Computed values

Q: What does vdW-DF-cx give for ZnCa4O5 in I4, No. 79?
A: The average volume per atom is 13 Å^3/atom.

Q: What does PET-MAD-S 1.6 (machine-learned potential) give for ordered Sr0.5Ca0.5AuZn in C2/m, No. 12?
A: The average volume per atom is 24 Å^3/atom.